At the r²SCAN level, monoclinic YMgAu6 [C2/m] shows a mean net atomic charge of Y from Bader analysis of 1.85 e, a mean net atomic charge of Mg from Bader analysis of 1.65 e and a mean net atomic charge of Au from Bader analysis of -0.58 e.
According to r2SCAN+rVV10, triclinic C22H16O2 [P1] has a mean net atomic charge of C from Bader analysis of 0.06 e, a mean net atomic charge of H from Bader analysis of 0.06 e and a mean net atomic charge of O from Bader analysis of -1.20 e.
At the r2SCAN+U level, cubic Rb4CdNp3O12 [Im-3m] shows a mean net atomic charge of Rb from Bader analysis of 0.85 e, a mean net atomic charge of Cd from Bader analysis of 1.39 e, a mean net atomic charge of Np from Bader analysis of 2.82 e and a mean net atomic charge of O from Bader analysis of -1.11 e.
According to r2SCAN+U, tetragonal BaGdCo2O5 [P4/mmm] has a mean net atomic charge of Ba from Bader analysis of 1.57 e, a mean net atomic charge of Gd from Bader analysis of 2.16 e, a mean net atomic charge of Co from Bader analysis of 1.38 e and a mean net atomic charge of O from Bader analysis of -1.30 e.
According to r²SCAN, orthorhombic Pd5Pt6Cu [Immm] has a mean net atomic charge of Pd from Bader analysis of 0.12 e, a mean net atomic charge of Pt from Bader analysis of -0.17 e and a mean net atomic charge of Cu from Bader analysis of 0.44 e.
According to r²SCAN, tetragonal Y2FeIr3P4 [P-4m2] has a mean net atomic charge of Y from Bader analysis of 1.79 e, a mean net atomic charge of Fe from Bader analysis of 0.41 e, a mean net atomic charge of Ir from Bader analysis of -0.82 e and a mean net atomic charge of P from Bader analysis of -0.38 e.
At the r²SCAN level, monoclinic Sc2Mo2Ge2C [C2/m] shows a mean net atomic charge of Sc from Bader analysis of 1.62 e, a mean net atomic charge of Mo from Bader analysis of 0.32 e, a mean net atomic charge of Ge from Bader analysis of -1.04 e and a mean net atomic charge of C from Bader analysis of -1.80 e.
At the r2SCAN+rVV10 level, C38H30N2O2 [P-1] shows a mean net atomic charge of C from Bader analysis of 0.01 e, a mean net atomic charge of H from Bader analysis of 0.10 e, a mean net atomic charge of O from Bader analysis of -1.15 e and a mean net atomic charge of N from Bader analysis of -0.55 e.